First-principles data

HSE06-D3(BJ)//r2SCAN+rVV10 with a ωB97M-V cluster correction gives the reaction Sn-O-H* + SiH3(NiPr2) → Sn-O-SiH3* + HNiPr2 (next cycle's ligand exchange; following O-H* + SnCl4 → O-SnCl3* + HCl and then O-SnCl3* + H2O → O-SnCl2(OH)* + HCl and then O-SnCl2(OH)* + H2O → O-SnCl(OH)2* + HCl and then O-SnCl(OH)2* + H2O → O-Sn(OH)3* + HCl; the grafted Sn is bonded to one O and one OH of the surface) on α-cristobalite SiO<sub>2</sub>(101) with a single-silanol density of 4.9 nm⁻² (in-plane supercell area of 1.63 nm²) (remark: r2SCAN+rVV10 missed its lab check on barriers; a barrierless path may exist; the starting surface has a lower form) an activation barrier (largest rise from a minimum to a saddle) of 0.20 eV and a transition-state energy (relative to the separated reactants) of -0.60 eV.
HSE06-D3(BJ)//r2SCAN+rVV10 predicts that the reaction O-SnMe3* + H2O → O-SnMe2(OH)* + CH4 (co-reactant's ligand exchange; following O-H* + SnMe4 → O-SnMe3* + CH4; the grafted Sn is bonded to one O of the surface) on OH-covered bixbyite In<sub>2</sub>O<sub>3</sub>(111), bridging OH site density 3.4 per nm² (A = 1.78 nm² per surface cell) (remark: r2SCAN+rVV10 missed its lab check on barriers; a higher saddle may lie on the way; the barrier may be largely the molecule's release from another site) has an activation barrier (from the adsorbed state) of 1.59 eV, a transition-state energy (relative to the separated reactants) of 0.59 eV and a reverse barrier (from the adsorbed products) of 1.50 eV.
rev-vdW-DF2//r2SCAN+rVV10 gives the reaction C2H5* + H* → C2H6(g) (recombinative desorption) at two top atoms that face each other across a trough (Ga-C2H5 and As-H) on otherwise clean GaAs(110) surface (A = 1.35 nm² per surface cell) (remark: r2SCAN+rVV10 missed its lab check on barriers) an activation barrier of 0.99 eV and a reverse barrier (from the adsorbed products) of 1.84 eV.
RPBE//r2SCAN+rVV10 predicts that the reaction MoCl4* → MoCl3* + Cl* (further dissociation; following MoCl5 → MoCl4* + Cl*; the grafted Mo is bonded to four Ta of the surface) on clean Ta(110) (A = 1.23 nm² per surface cell) (remark: not checked against measurements; a lower path may exist; the starting surface has a lower form) has an activation barrier of 0.09 eV.
HSE06-D3(BJ)//r2SCAN+rVV10 with a CCSD(T) cluster correction gives the reaction O-H* + O-SiH(NMe2)2* → (O)2SiH(NMe2)* + HNMe2 (later ligand exchange; following O-H* + SiH(NMe2)3 → O-SiH(NMe2)2* + HNMe2; the grafted Si is bonded to one O of the surface) on Si(100)-(2×1):OH,H (1 OH + 1 H per dimer, all OH on one side of the row) (in-plane supercell area of 1.18 nm²) (remark: r2SCAN+rVV10 missed its lab check on barriers; may be largely strain) an activation barrier of 0.97 eV and a reverse barrier (from the adsorbed products) of 1.00 eV.
r2SCAN+rVV10 gives the reaction C2H5* + H* → C2H6(g) (recombinative desorption) at two bonded surface atoms (In-C2H5 and As-H) on otherwise clean InAs(110) surface (A = 1.57 nm² per surface cell) (remark: this method missed its lab check on barriers) an activation barrier of 1.42 eV and a reverse barrier (from the adsorbed products) of 2.16 eV.
r2SCAN+rVV10 predicts that the reaction O-SnI3* + H2O → O-SnI2(OH)* + HI (co-reactant's ligand exchange; following O-H* + SnI4 → O-SnI3* + HI; the grafted Sn is bonded to two O of the surface; one surface proton has also moved) on hexagonal wurtzite ZnO(0001) surface hydroxylated with 5.6 bridge-bonded OH per nm² (A = 1.08 nm² per surface cell) (remark: this method missed its lab check on barriers; other bonds change too; the barrier may be largely the molecule's release from another site; the polar slab has an unscreened field; the saddle may be that of another motion) has an activation barrier (from the adsorbed state) of 2.86 eV, a transition-state energy (relative to the separated reactants) of 1.49 eV and a reverse barrier (from the adsorbed products) of 0.65 eV.
r2SCAN+rVV10 gives the etch step Br2(g) → Br (on a further H) + Br (on the site's own Ge and its neighbour Ge), with the surface's Ge-Ge (the named bond) and Ge-Ge and Ge-H parted, which frees HBr (the first reaction of Br2 near the Ge-Ge back bond of (*Ge)(*GeH)GeBr2; once the site has reacted with 1 HBr) on Ge(110) covered by 1 ML H (one per top Ge atom) (surface area of 1.36 nm² per cell) (remark: this method missed its lab check on barriers; a lower path may exist; another bond may react more easily) an activation barrier (from the adsorbed state) of 0.45 eV, a transition-state energy (relative to the separated reactants) of -0.05 eV and a reverse barrier of 0.76 eV.
ωB97M-V//r2SCAN+rVV10 predicts that the etch step (*GeH)(*Si)2Si(OH) + HBr(g) → (*GeH)(*Si)SiBr(OH) + *SiH (HBr breaking the Si-Si back bond) on Si0.5Ge0.5(100), with OH on each dimer's Si and H on its Ge, on alternate sides of the row (at a site where one Si atom starts bonded to O at 1.66, Si at 2.35, Si at 2.37, Ge at 2.47 Å, 1.22 nm² cell) (remark: r2SCAN+rVV10 missed its lab check on barriers; a lower path may exist; one random arrangement of the alloy; other bonds change too) has an activation barrier (from the adsorbed state) of 1.39 eV, a transition-state energy (relative to the separated reactants) of 1.02 eV and a reverse barrier of 1.66 eV.
ωB97M-V//r2SCAN+rVV10 predicts that the reaction O-SnMe3* + H2O → O-SnMe2(OH)* + CH4 (co-reactant's ligand exchange; following O-H* + SnMe4 → O-SnMe3* + CH4; the grafted Sn is bonded to one O of the surface) on hydroxylated β-Ga2O3(010), with 5.8 terminal OH and 5.8 bridging OH per nm² (1.37 nm² cell) (remark: r2SCAN+rVV10 missed its lab check on barriers) has an activation barrier (from the adsorbed state) of 1.53 eV, a transition-state energy (relative to the separated reactants) of 0.62 eV and a reverse barrier (from the adsorbed products) of 1.78 eV.
HSE06-D3(BJ)//r2SCAN+rVV10 predicts that the reaction CH3* + H* → CH4(g) (recombinative desorption) at two neighbouring top atoms (Ge-CH3 and Sn-H) on otherwise H-covered Ge(111) (1.25 nm² cell) (remark: r2SCAN+rVV10 missed its lab check on barriers) has an activation barrier of 2.42 eV and a reverse barrier (from the adsorbed products) of 1.69 eV.
rev-vdW-DF2//r2SCAN+rVV10 gives the etch step HF(g) → F (on 1 Si) + H (on 1 N), with the surface's N-Si parted (HF splitting its H-F bond, starting over Si and N) on bare β-Si3N4(10-10) (1.32 nm² cell) (remark: not checked against measurements) an activation barrier (from the adsorbed state) of 0.07 eV, a transition-state energy (relative to the separated reactants) of -0.53 eV and a reverse barrier of 1.95 eV.
RPBE//r2SCAN+rVV10 predicts that the reaction O-H* + AlCl3 → O-AlCl2* + HCl (first ligand exchange) on hydroxylated monoclinic ZrO2(001), with 7.5 bridging OH per nm² (1.07 nm² cell) (remark: r2SCAN+rVV10 missed its lab check on barriers; a higher saddle may lie on the way; a lower path may exist) has an activation barrier (largest rise from a minimum to a saddle) of 0.68 eV, a transition-state energy (relative to the separated reactants) of -0.30 eV, a reverse barrier (largest rise from a minimum to a saddle) of 0.59 eV and an overall barrier (largest rise from any state to a later one, desorption included) of 0.76 eV.
rev-vdW-DF2//r2SCAN+rVV10 gives the etch step (*Si)3CH + O(g) → (*Si)3C• + OH(g) (O• taking H) on 4H-SiC(000-1), with one H on each top C atom (0.98 nm² cell) (remark: r2SCAN+rVV10 missed its lab check on barriers; on the hexagonally stacked one of this polytype's two terraces; semilocal DFT tends to lower or remove radicals' barriers; the gas has taken charge in one state, which semilocal DFT tends to put too low) an activation barrier (from the adsorbed state) of 0.01 eV.
HSE06-D3(BJ)//r2SCAN+rVV10 predicts that the ligand transfer F* + SiCl3(CH3) → Cl* + SiFCl2(CH3), which hands Cl to a top Hf atom (originally bonded to 5 F and 1 O) on amorphous HfO<sub>2</sub> (6.7 F nm⁻²) (surface area of 1.19 nm² per cell) (remark: r2SCAN+rVV10 missed its lab check on barriers; one patch of a glass that a learned potential made; the barrier may be largely the molecule's release from another site; the surface is metastable, as it has a lower form) has an activation barrier (from the adsorbed state) of 0.91 eV, a transition-state energy (relative to the separated reactants) of 0.07 eV, a reverse barrier (from the adsorbed products) of 0.88 eV and an overall barrier (largest rise from any state to a later one, desorption included) of 0.91 eV.
r2SCAN+rVV10 predicts that the etch step NF3(g) → 3 F (each on 1 Ga) + N (on 1 N), which frees N2, with the surface's Ga-N formed, and Ga-N and Ga-N parted (NF3 breaking its N-F bond) on clean GaN(10-10) surface (simulation cell of 0.99 nm²) (remark: not checked against measurements) has an activation barrier (from the adsorbed state) of 0.10 eV, a transition-state energy (relative to the separated reactants) of -0.32 eV, a reverse barrier of 7.85 eV and an overall barrier (largest rise from any state to a later one) of 0.10 eV.